DFT results

[B3LYP-D4/C-PCM with no outer waters] [Sc(H₃SiO₄)(H₂O)₅]²⁺ dissolved in water, octahedral, singlet, ligand bound by 1 O, protonated at O ×3; ligand, in any protonation state: silicate: length of the scandium–oxygen bond to the ligand = 1.937 Å, minimum Sc–O(H2O) bond distance = 2.157 Å, longest Sc–O(aqua) distance = 2.200 Å